Within MACE-MPA-0+D3(BJ) (machine-learned potential), AuH$_4$WNTe$_4$ (space group I-4, tetragonal) is found to have a formation energy from the elements of -0.14 eV per atom. Within r²SCAN+SOC, Hf$_3$NbS$_8$ (hafnium niobium sulfide) (space group R-3m, rhombohedral) is found to have a N(E) within ~0.4 eV of E$_F$ of 0.309 states/eV per atom. Ta5Mn4Ir (space group P4/mmm) was studied in vdW-DF2, where its N(E) within ~0.2 eV of E$_F$ equals 0.679 states/eV per atom. Within PBEsol, Ga5P2As3 (space group I-4m2) is found to have a formation energy from the elements of -0.34 eV per atom. Within PBEsol, CoZr$_4$N$_5$ (cobalt zirconium nitride) (space group I4/m, tetragonal) (non-spin-polarized) is found to have a volume of 11.3 Å³/atom. Mn$_3$MoO$_6$ (manganese molybdenum oxide) (space group R-3, rhombohedral) was studied in r2SCAN (remark: doubtful: the gap is so narrow that the bands may be inverted), where its average electron effective mass equals 0.77 m0. Within PBEsol, Pd$_2$C (palladium carbide) (space group I4/mcm, tetragonal) is found to have a volume of 11.7 Å³/atom. intermetallic HfTiPt$_3$Ni$_3$ (space group Fmmm, orthorhombic) (at a pressure of 6 GPa) was studied in PET-MAD-S 1.6 (machine-learned potential), where its volume equals 13.5 Å³/atom. Within HSE06+D3(BJ), C$_{20}$H$_{20}$F$_6$O$_4$PS$_{12}$ (space group P-1, triclinic) (at a pressure of 1.5 GPa) is found to have a theoretical bandgap energy of 0.00 eV. Within WC, Fe2TeSeS2 (space group Pm) (remark: doubtful: it includes the strain energy of another functional's geometry) is found to have a formation energy from the elements of -0.34 eV per atom. PdO$_2$F$_2$ (space group P-1, triclinic) was studied in r²SCAN+D3(BJ), where its maximum first-shell O–neighbour separation r$_{max}$ equals 1.293 Å. Within WC, intermetallic MgTiRh$_4$Zn$_2$ (space group I-4m2, tetragonal) (remark: doubtful: it includes the strain energy of another functional's geometry) is found to have an energy per atom referenced to the P4/mmm-ordered phase with 100% unlike pairs of 15.09 meV per atom. BaSn$_2$Te$_3$ (barium tin telluride) (space group P-3m1, trigonal) (P3m1 ordered phase, 33% dissimilar pairs) was studied in PBEsol, where its formation energy from the elements equals -0.74 eV per atom. Within r²SCAN+D3(BJ), Hf$_3$ZrS$_8$ (hafnium zirconium sulfide) (space group R-3m, rhombohedral) (uniaxial [1-100] strain of +3.6%) is found to have a volume of 23.3 Å³/atom. Within PBEsol, La$_2$Mn$_2$CSi$_2$ (space group C2/m, monoclinic) (with the lattice vectors of La$_2$Mn$_2$CGe$_2$) (remark: doubtful: the average over energy may be far from the value at the Fermi level itself, and can even change the other way) is found to have a N(E) within ~0.2 eV of E$_F$ of 0.889 states/eV per atom. Mg$_2$SnSiN$_4$ (space group I-42m, tetragonal) (uniaxial [001] strain of +1%) was studied in HSE06, where its theoretical bandgap energy equals 2.71 eV.